Computed values

Formula & Case & Theory & Remark & Desorption energy (E$_{des}$) of the etch product [eV] \\
\hline
amorphous Al2O3 with 7.2 F per nm² & reaction Al(py)* + 3 F* → Al vacancy + AlF3(py)(g) (py = pyridine) at a top Al atom (originally bonded to 2 O and 2 F), 1.11 nm² cell & RPBE//r2SCAN+rVV10 & not checked against measurements; one patch of a glass that a learned potential made; the surface is metastable, as it has a lower form & 1.18 \\
fluorinated β-Ga2O3(010), with 11.6 F per nm² & reaction Ga(NH3)2* + 3 F* → Ga vacancy + GaF3(NH3)2(g) at a top Ga atom (originally bonded to 3 F and 2 O), 1.37 nm² cell & r2SCAN+rVV10 & not checked against measurements; a state may be metastable; the surface is metastable, as it has a lower form & 4.80 \\
($\bar{1}$11) face of β-ZrF$_4$ & reaction Zr(hfac)2* + 2 F* → Zr vacancy + ZrF2(hfac)2(g) at a top Zr atom (originally bonded to 6 F), 1.80 nm² cell & r2SCAN+rVV10 & not checked against measurements & 2.35 \\
MgCl$_2$ surface with (10$\bar{1}$4) orientation & reaction Mg(OCH3)* + Cl* → Mg vacancy + MgCl(OCH3)(g) at a top Mg atom (originally bonded to 5 Cl), 1.56 nm² cell & rev-vdW-DF2//r2SCAN+rVV10 & not checked against measurements & 3.69 \\
a-HfF$_4$ & reaction HfH2* + 2 F* → Hf vacancy + HfH2F2(g) at a top Hf atom (originally bonded to 6 F), 1.39 nm² cell & rev-vdW-DF2//r2SCAN+rVV10 & not checked against measurements; one site of one small amorphous model & 2.69 \\
α-phase AlF$_3$(11$\bar{2}$0) & reaction Al(acac)* + 2 F* → Al vacancy + AlF2(acac)(g) at a top Al atom (originally bonded to 5 F), 1.39 nm² cell & ωB97M-V//r2SCAN+rVV10 & not checked against measurements & 4.42 \\
NiCl$_2$ surface with (10$\bar{1}$4) orientation & reaction Ni(CNCH3)* + 2 Cl* → Ni vacancy + NiCl2(CNCH3)(g) at a top Ni atom (originally bonded to 5 Cl), 1.44 nm² cell & ωB97M-V//r2SCAN+rVV10 & not checked against measurements; another spin state is close in energy & 3.34 \\
Cl-terminated ($\bar{1}$11) surface of monoclinic HfO$_2$ with 9.2 Cl atoms per nm² & reaction Hf(dmae)* + 3 Cl* → Hf vacancy + HfCl3(dmae)(g) (dmae = 2-dimethylaminoethoxide) at a top Hf atom (originally bonded to 4 O and 3 Cl), 1.31 nm² cell & r2SCAN+rVV10 & not checked against measurements; includes the strain of a crowded layer; may include a rearrangement of the surface & 2.08 \\
F-covered monoclinic HfO$_2$($\bar{1}$11), 18.3 F atoms/nm² & reaction Hf(hfac)3* + F* → Hf vacancy + HfF(hfac)3(g) at a top Hf atom (originally bonded to already come out onto the surface, 6.3 Å from its site, and has 6 F), in a rebuilt form of the surface, 1.31 nm² cell & ωB97M-V//r2SCAN+rVV10 & not checked against measurements; crowded by its periodic images; the surface has many rebuilt forms, and lower ones may exist; the surface is metastable, as it has a lower form & 3.52 \\
GaF3(01-12) at its fivefold site & reaction Ga(NMe2)2* + F* → Ga vacancy + GaF(NMe2)2(g) at a top Ga atom (originally bonded to 5 F), 2.01 nm² cell & rev-vdW-DF2//r2SCAN+rVV10 & not checked against measurements; a state may be metastable & 3.92 \\
ZnF$_2$ surface with (110) orientation & reaction Zn* + 2 F* → Zn vacancy + ZnF2(g) at a top Zn atom (originally bonded to 5 F), 1.65 nm² cell & rev-vdW-DF2//r2SCAN+rVV10 & not checked against measurements & 3.09 \\
HfF$_4$(100) with a single HfF$_4$ unit added & reaction Hf(hfac)4* → Hf(hfac)4(g) at the added Hf atom (originally bonded to 6 F), 1.52 nm² cell & rev-vdW-DF2//r2SCAN+rVV10 & not checked against measurements; crowded by its periodic images & 1.23 \\
(111) face of β-PbF$_2$ & reaction Pb(hfac)* + F* → Pb vacancy + PbF(hfac)(g) at a top Pb atom (originally bonded to 7 F), 1.35 nm² cell & HSE06-D3(BJ)//r2SCAN+rVV10 & not checked against measurements; the vacancy's form may be peculiar to r2SCAN+rVV10 & 3.02 \\
fluorinated (10$\bar{1}$0)-oriented wurtzite ZnO, fluorine areal density 11.9×10¹⁴ cm⁻² & reaction Zn(HCOO)* + F* → Zn vacancy + ZnF(HCOO)(g) at a top Zn atom (originally bonded to 4 F and 1 O), 1.34 nm² cell & HSE06-D3(BJ)//r2SCAN+rVV10 & not checked against measurements; the surface is metastable, as it has a lower form & 2.62 \\
AgCl surface with (100) orientation & reaction Ag(PMe3)2* + Cl* → Ag vacancy + AgCl(PMe3)2(g) at a top Ag atom (originally bonded to 4 Cl), 1.81 nm² cell & r2SCAN+rVV10 & not checked against measurements; a state is an ion pair, not a neutral adsorbed molecule; a state may be metastable; the whole slab distorted, so it may not be the real surface & 2.50 \\
bare (111) facet of bixbyite-structured In$_2$O$_3$ & reaction In(tfac)3* + 3 H* (on O) → In vacancy holding 3 H + In(tfac)3(g) (tfac = trifluoroacetylacetonate) at a top In atom (originally bonded to 5 O), 1.78 nm² cell & rev-vdW-DF2//r2SCAN+rVV10 & not checked against measurements; a state may be metastable; crowded by its periodic images & 2.88 \\